formula  symmetry  method  remark  E_form [eV atom⁻¹]
SnSiSb2  P4/mmm  GGA-PBE  doubtful: it includes the strain energy of another functional's geometry  0.43
YbZrWO6  P4mm  GGA-PBE  -  -2.79
Ga3Al5N8  Cm  PET-OMat-S (machine-learned potential)  -  -1.11
Cd2SeTe  R3m  GGA-PBE  -  -0.52
Sr2BiNbO6  P4/mmm  GGA-PBEsol  doubtful: it includes the strain energy of another functional's geometry  -2.35
K5SrCaP3  I-4m2  GGA-PBE  -  -0.50
Ni2AgInSb  P3m1  MACE-MPA-0 (machine-learned potential)  -  -0.11
Hf2TiRuN4  Pmmm  SCAN  -  -1.38